Calculated properties

single interstitial Co atom in a-La2O3, mean over cells' lowest sites / PBEsol on r2SCAN geometries (remark: not checked against measurements; a learned potential made the glass; an electronic state is unsure; charge or spin leaves the guest in some cells; this method may prefer other sites) / (+/0) level relative to the valence band maximum 2.47 eV
lone Co adatom on two epitaxial Ru monolayers strained to the in-plane lattice of the underlying Rh(111) / PBEsol (remark: the same calculation in r2SCAN+rVV10 missed its lab check on metal adatoms; the added element's arrangement is assumed) / ΔE_ads from the free atom (negative = exothermic) -4.679 eV
addition OsO4(g) + SiH2Cl2(g) → OsO3(SiH2ClO)Cl(g) / transition-state theory with Eckart tunneling on CCSD(T)//ωB97X-D3(BJ) (remark: not checked against measurements; may be far slower at low pressure; its basis overbinds saddles with such heavy atoms, so the barrier is probably too low) / log₁₀[k∞(100 °C)/(cm³ molec⁻¹ s⁻¹)] -29.6 / log₁₀[k∞(200 °C)/(cm³ molec⁻¹ s⁻¹)] -26.3 / log₁₀[k∞(300 °C)/(cm³ molec⁻¹ s⁻¹)] -24.1 / log₁₀[k∞(400 °C)/(cm³ molec⁻¹ s⁻¹)] -22.6
4H-silicon carbide in P63mc, B–Cl defect pair (BSi–ClC), 4H polytype, charge +1, spin 1/2, on the hexagonal site of C and the quasi-cubic site of Si, about C1 symmetry, nucleus: C with 4 Si at 1.88 to 1.90 Å, 4.4 Å from the atom with the most spin / PBEsol on HSE06 geometries / A_iso(¹³C) 22.4 MHz / dipolar ¹³C hyperfine coupling constant T (A∥ = a_iso + 2T) 1.35 MHz / N↑ − N↓ in the atom's Voronoi cell 0.015 electrons
amorphous Al2O3 on amorphous InGaZn4O7, O atom (bonded to 1 O at 1.45 Å and 2 Al at 1.93 to 1.99 Å; 2.8 Å from the defect's centre; 2.2 Å into the amorphous Al2O3 from the interface) at interstitial O (charge 0; 1.4 Å into the amorphous Al2O3 from the interface) in a stack / HSE06 ΔSCF (remark: atoms' shifts narrowly missed their lab check; one small model of the interface; includes a wider rearrangement of the stack; atoms move off their sites) / ΔEB(O 1s) relative to the same atom in the defect-free system 2.57 eV
amorphous InGaZnO_x (In/Ga/Zn molar ratio 1/1/2), O atom (bonded to 1 In and 2 Zn; 2.71 Å from the defect) at an O vacancy (charge +2; the missing O was bonded to 1 Ga and 3 Zn; nearest metals Zn at 1.7 Å, Zn at 2.4 Å, Ga at 2.4 Å, Zn at 3.0 Å and Ga at 3.3 Å) / r2SCAN (remark: not checked against measurements; a learned potential made the glass; includes a lasting rearrangement of the glass; without the cell's charged background, about 0.2 eV higher per unit of positive charge; with the core hole its sign may differ) / initial-state chemical shift of the O 1s binding energy from its mean in the defect-free film -0.85 eV / defect-induced initial-state shift in the O 1s binding energy of the same atom 0.05 eV
bare, unpassivated (10-10) AlN, C atom (in C2H6N; bonded to 3 H and N; C-N 1.46 Å) of the adsorbed product of the step Ti(NMe2)4 → Ti(NMe2)3* + NMe2*, coverage 1.08 per nm² / r2SCAN on r2SCAN+rVV10 geometries (remark: the product may have lower forms) / net Bader charge of the carbon atom in the ground state 0.35 e / Q_Bader of C (final state, incl. core-hole charge) -0.78 e / extra electrons in the adsorbate's Bader volumes with the core hole relative to the ground state (overestimate of charge transfer) 0.17
Ni2Al3 in P-3m1, Pd diffusion via vacancies, on Ni's site, paired with a vacancy of Ni, rich limits set by the pure elements or spontaneous vacancies, ignoring other compounds / RPBE on r2SCAN geometries (remark: the same calculation in r2SCAN missed its lab check; the whole cell distorts, so it may depend on the cell's size; diffusion in real samples may be far faster) / Q with thermal equilibrium vacancies (Ni-rich limit) 4.18 eV / Q with thermal equilibrium vacancies (Al-rich limit) 2.69 eV